Calculated properties

Compound; Symmetry; System; Functional; Remark; Result
MoP2; Cmc21; (010) surface, 22.3 Å film; r2SCAN+rVV10; doubtful: it includes the strain energy of another functional's geometry; surface energy γ 1.66 J/m^2
Zr2TiSnN4Cl4; Fmm2; -; DFT-HSE06; -; calculated E_gap 2.36 eV
InGaScAlO6; R3; -; SevenNet-l3i5 (machine-learned potential); -; "Voigt–Reuss–Hill shear modulus 82.18 GPa; Hill-averaged Young's modulus 214.6 GPa; C11 321.9 GPa; C12 152.0 GPa; C13 113.6 GPa; C33 266.6 GPa"
Pd3Ag; I4/mmm; (100) surface, 5.8 Å film; DFT-r2SCAN; -; calculated E_gap 0.00 eV